Calculated properties

Sn2O3H2 (R-3) was studied in TM, where its calculated bandgap energy equals 2.6 eV.

Within GW (G₀W₀@PBE), cubic BaTiO3 (+1.5% shear strain between [001] and [110]) is found to have a calculated bandgap energy of 3.0 eV. Experimentally, unstrained BaTiO3 (Pm-3m) has a band gap of 3.41 eV (thermal gap from high-temperature equilibrium conductivity (above 600 C), conductivity minimum vs PO2).

Within r2SCAN, Cu8SnGe (P422) (+1% uniaxial strain along [110]) is found to have a volume per atom of 14 A^3/atom.

BaAg2GeSSe3 (Cm) (-2.25% uniaxial strain along [100], other dimensions held) was studied in PBEsol, where its N(E) within ~0.2 eV of EF equals 0.012 states/eV per atom, its E_strain equals 1.905 meV atom⁻¹ and its uniaxial stress (+ tensile, − compressive) equals -1.022 GPa.

Within r2SCAN, Ag2Cu5 (I4/mmm) (started as I4/mmm) is found to have an enthalpy of formation of 0.1 eV per atom.

Na2CdSTe (P3m1) was studied in PBEsol, where its G_VRH equals 14.01 GPa, its Young's modulus (Voigt–Reuss–Hill average) equals 36.06 GPa, its elastic stiffness coefficient c11 equals 55.81 GPa, its elastic stiffness coefficient c12 equals 27.86 GPa and its elastic stiffness coefficient c13 equals 16.25 GPa.

Pd3Ni3Cd2 (Pmmm) was studied in PBEsol (remark: without LO-TO splitting), where its highest Γ-point phonon frequency equals 231 cm-1.

Within r2SCAN-L, beta-GaSe (P63/mmc) (+1% uniaxial strain along [11-20]) is found to have a calculated bandgap energy of 1.3 eV. As measured, unstrained GaSe (hexagonal, P63/mmc) has a band gap of 2.09 eV.

Within HSE06, Mn2GeSe4 (I-42m) (-2.4% uniaxial strain along [001], other dimensions held) is found to have a magnetization M of 0.0 μ_B/atom.

Within HSE03, GaAlAs2 (P-4m2) (+3.6% shear strain between [100] and [001]) is found to have a calculated bandgap energy of 1.7 eV.

Within HSE06, Na2VS2F (C2/m) (+2.25% shear strain between [010] and [100]) is found to have a magnetization M of 0.0 μ_B/atom.

Within rVV10, VReS4 (Cm) (at 4 GPa) is found to have a N(E) within ~0.2 eV of EF of 0.399 states/eV per atom.

CoNi3Cu4 (Cmm2) was studied in HISS, where its N(E) within ~0.2 eV of EF equals 0.257 states/eV per atom, its near-EF spin polarization equals -13.06 % and its largest local spin magnetic moment μ_spin equals 2.061 μB.

C8H4N2S2 (P21/c) was studied in rVV10 (remark: doubtful), where its electron effective mass m* equals 4.38 m_0.

RuCoPtAl (F-43m) was studied in SOGGA, where its lowest zone-centre optic mode frequency (negative when imaginary) equals 177.6 cm-1.

CdSnZn2Te4 (Ama2) was studied in SevenNet-l3i5 (machine-learned potential), where its enthalpy of formation equals -0.4 eV per atom.

Within r2SCAN+D3(BJ), C8H2Cl4O4 (C2/m) (at 3 GPa) is found to have a directionally averaged hole effective mass (harmonic mean) of 2.755 m_0.

CsHF2 (P63/mmc) was studied in SevenNet-0 (machine-learned potential), where its elastic stiffness coefficient c44 equals 0.32 GPa and its Voigt-Reuss-Hill Poisson ratio ν_VRH equals 0.438.

Within SevenNet-0 (machine-learned potential), RbKMg2BiSb (Pmm2) is found to have a total energy with respect to the Imm2-ordered phase of -2.009 meV atom⁻¹.

AgZnGaS3 (Cm) (+1% biaxial strain in the (001) plane) was studied in r2SCAN (remark: doubtful), where its directionally averaged hole effective mass (harmonic mean) equals 1.199 m_0.

Within r2SCAN, Co4Pd3Pt2 (C2/m) (on the lattice of Co4Pd3Ni2) is found to have a magnetization M of 1.1 μ_B/atom.

NbAs2 (Pa-3) was studied in LDA (remark: doubtful: it includes the strain energy of another functional's geometry), where its enthalpy of formation equals 0.2 eV per atom.

Within vdW-DF2, FePd3Ni4 (Immm) is found to have a N(E) within ~0.2 eV of EF of 1.202 states/eV per atom, a near-EF spin polarization of -76.46 % and a largest local spin magnetic moment μ_spin of 3.179 μB.

Within PBEsol, CoRu8 (I4/mmm) (on the lattice of CoNi8) is found to have a mean distance to the closest neighbouring atom of 2.420 Å and a Ru-site bond length averaged over the 12 nearest neighbours of 2.451 Å.